## RbKNa2Se2 in #99
PBEsol results
atomic volume: 29.4 Å³/atom